Calculated properties

gaseous GaMe(SMe), name: (methanethiolato)(methyl)gallium | ωB97X-D3(BJ) | Ga–C interatomic distance (central atom to ligand) 1.989 Å | Ga–S distance 2.210 Å | bond angle ∠(C–Ga–S) 116 degrees
gaseous GaMe(OMe)2 | PBE0-D3(BJ) | Ga-C bond distance, center to ligand 1.933 Å | minimum Ga-O distance from the central atom to a ligand 1.768 Å | upper end of the range of central Ga to ligand O distances 1.781 Å | q$_{IAO}$ of the central Ga 1.14 e | QTAIM atomic charge q(Ga) at the central atom 1.65 e
gaseous GaMe(NMe3), name: methyl(trimethylamine)gallium | ωB97X-D3(BJ) | Ga–C interatomic distance (central atom to ligand) 2.054 Å | Ga–N distance 2.504 Å | bond angle ∠(C–Ga–N) 90 degrees
gaseous GaMe2(NiPr2), name: (diisopropylamido)dimethylgallium | ωB97X-D3(BJ) | Ga–C interatomic distance (central atom to ligand) 1.971 Å | Ga–N distance 1.833 Å | angle between two Ga–C bonds 122 degrees | C-Ga-N bond angle (min.) 116 degrees | max. bond angle C-Ga-N 122 degrees
gaseous Ga(C5Me5) | PBE0-D3(BJ) | Ga-C bond distance, center to ligand 2.383 Å | q$_{IAO}$ of the central Ga 0.23 e | QTAIM atomic charge q(Ga) at the central atom 0.46 e
gaseous GaMe2(StBu), name: (tert-butanethiolato)dimethylgallium | ωB97X-D3(BJ) | Ga–C interatomic distance (central atom to ligand) 1.966 Å | Ga–S distance 2.194 Å | angle between two Ga–C bonds 122 degrees | C-Ga-S bond angle (min.) 112 degrees | max. bond angle C-Ga-S 125 degrees
gaseous GaMe2(SMe), name: (methanethiolato)dimethylgallium | ωB97X-D3(BJ) | Ga–C interatomic distance (central atom to ligand) 1.960 Å | Ga–S distance 2.197 Å | angle between two Ga–C bonds 127 degrees | C-Ga-S bond angle (min.) 116 degrees | max. bond angle C-Ga-S 117 degrees
gaseous GaMe(OH2), name: aqua(methyl)gallium | ωB97X-D3(BJ) | Ga–C distance 2.049 Å | Ga–O distance 2.492 Å | bond angle ∠(C–Ga–O) 82 degrees
gaseous GaMe2(dmae), name: (2-dimethylaminoethoxo)dimethylgallium | ωB97X-D3(BJ) | Ga–C interatomic distance (central atom to ligand) 1.976 Å | Ga–O distance 1.864 Å | Ga–N distance 2.140 Å | angle between two Ga–C bonds 122 degrees | C-Ga-N bond angle (min.) 105 degrees | max. bond angle C-Ga-N 107 degrees
gaseous GaMe2(SiMe3), name: dimethyl(trimethylsilyl)gallium | ωB97X-D3(BJ) | Ga–C interatomic distance (central atom to ligand) 1.980 Å | Ga–Si distance 2.404 Å | angle between two Ga–C bonds 115 degrees | C-Ga-Si bond angle (min.) 122 degrees | max. bond angle C-Ga-Si 123 degrees
gaseous [GaMe2(NEtMe)]2 | PBE0-D3(BJ) | Ga-C bond distance, center to ligand 1.969 Å | minimum Ga-N distance from the central atom to a ligand 2.032 Å | upper end of the range of central Ga to ligand N distances 2.035 Å | q$_{IAO}$ of the central Ga 0.83 e | QTAIM atomic charge q(Ga) at the central atom 1.46 e | spacing between the two central atoms 2.895 Å
gaseous GaMe2(PH3), name: dimethyl(phosphine)gallium | ωB97X-D3(BJ) | Ga–C interatomic distance (central atom to ligand) 1.995 Å | Ga–P distance 2.502 Å | angle between two Ga–C bonds 120 degrees | C-Ga-P bond angle (min.) 103 degrees | max. bond angle C-Ga-P 104 degrees